Computed values

formula & space group & theory & result \\
\hline
orthorhombic Au3LaCa2 & Cmmm & DFT (r2SCAN) & Fermi-level DOS projected onto Ca 3d orbitals (per eV per Ca atom) 0.44; Fermi-level DOS projected onto La 5d orbitals (per eV per La atom) 0.97; Fermi-level DOS projected onto La 4f orbitals (per eV per La atom) 0.13; Fermi-level DOS projected onto Au 5d orbitals (per eV per Au atom) 0.064 \\
cubic Cd8Pt4Ca3 & Fm-3m & DFT (r2SCAN) & Fermi-level DOS projected onto Ca 3d orbitals (per eV per Ca atom) 0.51; Fermi-level DOS projected onto Pt 5d orbitals (per eV per Pt atom) 0.22; Fermi-level DOS projected onto Cd 4d orbitals (per eV per Cd atom) 0.009 \\
Ag6ZnSb & P-1 & DFT (r2SCAN) & Fermi-level DOS projected onto Ag 4d orbitals (per eV per Ag atom) 0.036; Fermi-level DOS projected onto Zn 3d orbitals (per eV per Zn atom) 0.003; Fermi-level DOS projected onto Sb 5s orbitals (per eV per Sb atom) 0.045; Fermi-level DOS projected onto Sb 5p orbitals (per eV per Sb atom) 0.52 \\
tetragonal GaAg5Mg & P4/mmm & DFT (r2SCAN) & Fermi-level DOS projected onto Ag 4d orbitals (per eV per Ag atom) 0.047; Fermi-level DOS projected onto Ga 4s orbitals (per eV per Ga atom) 0.11; Fermi-level DOS projected onto Ga 4p orbitals (per eV per Ga atom) 0.57 \\
MgTiNi2 & P4/mmm & DFT (r2SCAN) & Fermi-level DOS projected onto Ti 3d orbitals (per eV per Ti atom) 0.92; Fermi-level DOS projected onto Ni 3d orbitals (per eV per Ni atom) 0.57 \\
orthorhombic HfMg14Sb & Amm2 & DFT (r2SCAN) & Fermi-level DOS projected onto Hf 5d orbitals (per eV per Hf atom) 1.71; Fermi-level DOS projected onto Sb 5s orbitals (per eV per Sb atom) 0.016; Fermi-level DOS projected onto Sb 5p orbitals (per eV per Sb atom) 0.25 \\
La4SbTe7 & P-4m2 & r²SCAN+rVV10 & Fermi-level DOS projected onto La 5d orbitals (per eV per La atom) 0.075; Fermi-level DOS projected onto La 4f orbitals (per eV per La atom) 0.037; Fermi-level DOS projected onto Sb 5s orbitals (per eV per Sb atom) 0.021; Fermi-level DOS projected onto Sb 5p orbitals (per eV per Sb atom) 0.39; Fermi-level DOS projected onto Te 5s orbitals (per eV per Te atom) 0.010; Fermi-level DOS projected onto Te 5p orbitals (per eV per Te atom) 0.13 \\
USbSe & P4/nmm & r²SCAN+rVV10 & Fermi-level DOS projected onto U 6d orbitals (per eV per U atom) 0.10; Fermi-level DOS projected onto U 5f orbitals (per eV per U atom) 1.26; Fermi-level DOS projected onto Sb 5s orbitals (per eV per Sb atom) 0.043; Fermi-level DOS projected onto Sb 5p orbitals (per eV per Sb atom) 0.24; Fermi-level DOS projected onto Se 4p orbitals (per eV per Se atom) 0.047 \\
tetragonal Ni9NbSi2 & P4/mmm & DFT (r2SCAN) & Fermi-level DOS projected onto Nb 4d orbitals (per eV per Nb atom) 0.28; Fermi-level DOS projected onto Ni 3d orbitals (per eV per Ni atom) 0.32; Fermi-level DOS projected onto Si 3p orbitals (per eV per Si atom) 0.30 \\
cubic Al2CuPd & Fm-3m & DFT (r2SCAN) & Fermi-level DOS projected onto Pd 4d orbitals (per eV per Pd atom) 0.11; Fermi-level DOS projected onto Cu 3d orbitals (per eV per Cu atom) 0.057; Fermi-level DOS projected onto Al 3p orbitals (per eV per Al atom) 0.22 \\
hexagonal W4Hf9As & P63/mmc & DFT (r2SCAN) & Fermi-level DOS projected onto Hf 5d orbitals (per eV per Hf atom) 0.53; Fermi-level DOS projected onto W 5d orbitals (per eV per W atom) 0.46; Fermi-level DOS projected onto As 4s orbitals (per eV per As atom) 0.010; Fermi-level DOS projected onto As 4p orbitals (per eV per As atom) 0.041 \\
cubic BiAu4Sb3 & Pm-3m & DFT (r2SCAN) & Fermi-level DOS projected onto Au 5d orbitals (per eV per Au atom) 0.13; Fermi-level DOS projected onto Bi 6s orbitals (per eV per Bi atom) 0.019; Fermi-level DOS projected onto Bi 6p orbitals (per eV per Bi atom) 0.75; Fermi-level DOS projected onto Sb 5s orbitals (per eV per Sb atom) 0.038; Fermi-level DOS projected onto Sb 5p orbitals (per eV per Sb atom) 0.68 \\